the reaction NH2* → NH* + H* on Rh(111) precovered with 7.9 NH per nm² (1.01 nm² surface supercell) was studied in optB88-vdW//rev-vdW-DF2 (remark: the same calculation in rev-vdW-DF2 missed its lab check on clean surfaces' barriers; the barrier may be too high, as the path starts above the reactants' lowest state), where its reverse activation barrier from the separately adsorbed products equals 0.84 eV and its ΔE_a,app (covered − clean), with gas-phase reference states equals 1.59 eV.
Si2H6* → SiH3SiH2* + H* on Mo(110) already carrying 2.9 × 10¹⁴ (CH3)3CN/cm² (1.75 nm² surface supercell) was studied in optB88-vdW//rev-vdW-DF2 (remark: the same calculation in rev-vdW-DF2 missed its lab check on clean surfaces' barriers; an adsorbed state may be short-lived; the saddle is mainly another motion than the bond's breaking), where its reverse activation barrier from the separately adsorbed products equals 2.72 eV.
Within rev-vdW-DF2, the reaction Al(CH3)3* → Al(CH3)2* + CH3* on Al/Ni-terminated NiAl(110) precovered with 7.5 Cl per nm² (0.94 nm² surface supercell) (remark: this method missed its lab check on clean surfaces' barriers; the layer rearranges into a higher form than its reference, and a lower one may exist) is found to have a reverse activation barrier from the separately adsorbed products of 1.23 eV.
Within r2SCAN+rVV10//rev-vdW-DF2, the reaction SiH2Cl2* → SiH2Cl* + Cl* on Si-terminated C54-TiSi2(111) precovered with 3.7 N(CH3)2 per nm² (1.36 nm² cell) (remark: the same calculation in rev-vdW-DF2 missed its lab check on clean surfaces' barriers; the layer rearranges into a higher form than its reference, and a lower one may exist) is found to have a reverse activation barrier from the separately adsorbed products of 1.05 eV and a TS energy vs. gas-phase reactant of 0.75 eV.
Within optB88-vdW//rev-vdW-DF2, the dissociation of adsorbed AlH(CH3)2 into adsorbed AlH(CH3) and CH3 on Al-terminated θ-CuAl2(001) with 2.2 preadsorbed acetylacetonate ligands per nm² (1.83 nm² cell, acac: acetylacetonate) (remark: the same calculation in rev-vdW-DF2 missed its lab check on clean surfaces' barriers; the surface itself rearranges; the layer rearranges into a higher form than its reference, and a lower one may exist; the layer has a lower arrangement that the search missed; counts from the reactant's rearranged layer) is found to have a reverse activation barrier from the separately adsorbed products of 0.54 eV.
Within r2SCAN+rVV10//rev-vdW-DF2, H2* dissociation to 2 H* on Ru(0001) pre-covered with 11.8 O atoms/nm² (1.02 nm² surface supercell) (remark: the same calculation in rev-vdW-DF2 missed its lab check on clean surfaces' barriers) is found to have a reverse activation barrier from the separately adsorbed products of 0.51 eV and a TS energy vs. gas-phase reactant of 0.01 eV.
HF* → F* + H* on F-precovered Ir(111) (13.6 F atoms/nm²) (1.03 nm² surface supercell) was studied in rev-vdW-DF2 (remark: this method missed its lab check on clean surfaces' barriers; only an estimate, as no saddle converged; a reactant or product has no intact minimum), where its reverse activation barrier from the separately adsorbed products equals 1.03 eV, its TS energy vs. gas-phase reactant equals 0.91 eV and its ΔE_a,app (covered − clean), with gas-phase reference states equals 0.57 eV.
Within RPBE//rev-vdW-DF2, the reaction HN(CH3)2* → N(CH3)2* + H* on Si-terminated tetragonal MoSi2(112) precovered with 14.5 Si per nm² (1.24 nm² cell) (remark: the layer is metastable) is found to have a reverse activation barrier from the separately adsorbed products of 1.62 eV, a TS energy vs. gas-phase reactant of 0.18 eV and a ΔE_a,app (covered − clean), with gas-phase reference states of -0.18 eV.